Simulation summary

compound  space group  functional  V/N [Å3/atom]
BaNbO2N  Pmc21  DFT-r2SCAN  14.4
hexagonal ordered W0.5Mo0.5Se2  P-6m2  rev-vdW-DF2  20.9